Computed values

HSE predicts that nitrogen substituting for sulfur (N_{S}) in ordered ZnSe₀.₂₅S₀.₇₅ (space group P4̄3m) (atomically ordered alloy) has a nearest-neighbour N–Se distance, charge state +1 of 1.99 angstrom, a distance of the N atom from the lattice site, charge +1 of 1.10 angstrom, a nearest-neighbour N–Zn distance, charge state -1 of 1.96 angstrom and a distance of the N atom from the lattice site, charge -1 of 0.00 angstrom.